Computed values

At the DD-r2SCAN level, the Sn<sub>Mg</sub> defect in magnesia (MgO) (net spin moment: 0 μB for charge +2, 1 μB for charge +1) (remark: one charge is never the lowest (negative U); from an extrapolated curve; such barriers missed their lab check, and real ones can be far lower) shows a classical thermal barrier for electron capture from the 1D configuration-coordinate model, starting charge state +2 of 0.21 eV.
According to HSE06, a vacancy of O in ZrSiO4 (space group I41/amd) (net spin 1 μB at charge +1 and 0 μB at charge 0) (remark: one charge is never the lowest (negative U); such barriers missed their lab check, and real ones can be far lower) has a classical thermal barrier for electron capture from the 1D configuration-coordinate model, starting charge state +1 of 0.93 eV, a non-radiative electron-capture barrier by Marcus theory, starting from charge state +1 of 0.75 eV, a ΔE<sub>b</sub> for hole capture, q = 0 (classical, from potential energy curves along the configuration coordinate) of 0.55 eV and a hole capture barrier from Marcus theory (initial charge state 0) of 0.50 eV.
According to r2SCAN, Zn on In's site next to a vacancy of In in bixbyite In2O3 (space group Ia-3) (on the In site with 6 O neighbours at a mean 2.18 Å and the In site with 6 O neighbours at a mean 2.19 Å, net spin 3 μB at charge +1 and 2 μB at charge 0) (remark: the same atoms are lower as another defect; the spin is unsure; the host also self-traps holes; such barriers missed their lab check, and real ones can be far lower) has a ΔE<sub>b</sub> for hole capture, q = 0 (classical, from potential energy curves along the configuration coordinate) of 0.01 eV and a hole capture barrier from Marcus theory (initial charge state 0) of 0.01 eV.
At the r2SCAN level, Mn on Ti's site in anatase TiO2 (space group I41/amd) (net spin 4 μB at charge -1 and 5 μB at charge -2) (remark: the carrier changes its orbital on the way; one charge would lose its carrier to a band; from an extrapolated curve; such barriers missed their lab check, and real ones can be far lower) shows a classical thermal barrier for electron capture from the 1D configuration-coordinate model, starting charge state -1 of 0.31 eV and a non-radiative electron-capture barrier by Marcus theory, starting from charge state -1 of 0.28 eV.
At the DD-r2SCAN level, the Ge<sub>Si</sub>–Mg<sub>Si</sub> complex in 4H-silicon carbide (space group P6<sub>3</sub>mc) (first defect on the hexagonal (h) and second on the cubic (k) Si site, net magnetic moment 3 μB when the charge is +1 and 2 μB when it is 0) (remark: the pair isn't bound at some charges; such barriers missed their lab check, and real ones can be far lower) shows a ΔE<sub>b</sub> for hole capture, q = 0 (classical, from potential energy curves along the configuration coordinate) of 0.03 eV and a hole capture barrier from Marcus theory (initial charge state 0) of 0.02 eV.
At the HISS level, B on Si's site in HfSiO4 (space group I41/amd) (net spin 1 μB at charge 0 and 0 μB at charge -1) (remark: the carrier changes its orbital on the way; from an extrapolated curve; such barriers missed their lab check, and real ones can be far lower) shows a ΔE<sub>b</sub> for hole capture, q = -1 (classical, from potential energy curves along the configuration coordinate) of 0.01 eV.
At the r2SCAN level, the Ca<sub>Ga</sub>–V<sub>O</sub> complex in β-gallium(III) oxide (space group C2/m) (O site with 3 Ga neighbours at a mean 1.91 Å and Ga site with 6 O neighbours at a mean 2.00 Å, magnetic moment 0 μ_B at q = +1 and 1 μ_B at q = 0) (remark: one charge is never the lowest (negative U); one vibration describes it poorly; from an extrapolated curve; such barriers missed their lab check, and real ones can be far lower) shows a classical thermal barrier for electron capture from the 1D configuration-coordinate model, starting charge state +1 of 0.55 eV and a non-radiative electron-capture barrier by Marcus theory, starting from charge state +1 of 0.34 eV.
According to DD-r2SCAN, the C<sub>O</sub>–Li<sub>i</sub> complex in α-quartz silicon dioxide (space group P3<sub>2</sub>21) (spin state with total moment 2 μB for defect charge +1 and 1 μB for defect charge 0, metastable form of the defect at charge +1) (remark: the pair isn't bound at some charges; such barriers missed their lab check, and real ones can be far lower) has a ΔE<sub>b</sub> for hole capture, q = 0 (classical, from potential energy curves along the configuration coordinate) of 0.86 eV and a hole capture barrier from Marcus theory (initial charge state 0) of 0.67 eV.